{"compound": "VTiO4(001)", "space_group": "P21/m, No. 11", "system": "thickness t = 17.9 Å", "method": "HISS", "calculated band gap [eV]": 3.95}
{"compound": "GaIn2P2As", "space_group": "Cm, No. 8", "system": "V_In^{0} center (site 4 of 4), 36-atom simulation cell", "method": "r2SCAN", "mean outward shift of the defect site's first shell of neighbours [Å]": -0.245, "largest shift of a host atom [Å]": 0.401}
{"compound": "Sr2Sb2Te(101)", "space_group": "I4/mmm, No. 139", "system": "thickness t = 4.2 Å", "method": "HISS", "calculated smallest direct gap [eV]": 1.123}
{"compound": "hexagonal chromium disilicide", "system": "Fe_Si center, sublattice concentration 1/18", "method": "LDA", "net spin moment of the cell [μB]": 4, "largest spin moment on one atom [μB]": 2.287}